DFT results

Formula, Space group, Method, Magnetic moment [μB/atom]
Cs2NaGe3As, "P213, no. 198", r²SCAN, 0.00